Calculated properties

We ran r2SCAN on r2SCAN+rVV10 geometries on a surface Ru atom (bonded to 9 Ru, and to O of the adsorbate; level with the adsorbate-free surface's top heavy atom; one of 3 alike) beside the adsorbed product of the step Cu(acac)2 → Cu(acac)* + acac* on bare Ru(0001) surface (at a coverage of 0.99/nm²) (remark: the product may have lower forms) and found that its Ru Bader charge (ground state) is 0.18 e, its atoms-in-molecules (AIM) charge on Ru with the core vacancy present and its charge counted is -0.12 e and its initial-state ΔBE(Ru 3d5/2) range across like atoms (max − min) is 0.07 eV.